DFT results

At the r2SCAN level, Gd2Ru3Ge5 (Ibam) shows a slope of ln(magnetic moment) vs. ln(volume) of 0.05 and a bulk modulus (K) of 145 GPa. At the r2SCAN level, MnNi4Ge (C2/m) shows a slope of ln(magnetic moment) vs. ln(volume) of 0.93 and a bulk modulus (K) of 186 GPa. According to r2SCAN, ScHfFeRu (P4mm) has a slope of ln(magnetic moment) vs. ln(volume) of 2.16 and a bulk modulus (K) of 127 GPa. At the r2SCAN level, Li3Nb6O11 (P-3m1) shows a slope of ln(magnetic moment) vs. ln(volume) of 0.01 and a bulk modulus (K) of 119 GPa. According to r2SCAN, Ba8Zn2Ga (C2/m) has a slope of ln(magnetic moment) vs. ln(volume) of 4.04 and a bulk modulus (K) of 10.2 GPa. According to r2SCAN, TiCu2Zn3 (P4/mmm) has a slope of ln(magnetic moment) vs. ln(volume) of 0.77 and a bulk modulus (K) of 127 GPa. At the r2SCAN level, La8YIn2 (Immm) shows a slope of ln(magnetic moment) vs. ln(volume) of 7.46 and a bulk modulus (K) of 31.3 GPa. At the r2SCAN level, β-LaYbS3 shows a slope of ln(magnetic moment) vs. ln(volume) of -0.41 and a bulk modulus (K) of 72.4 GPa.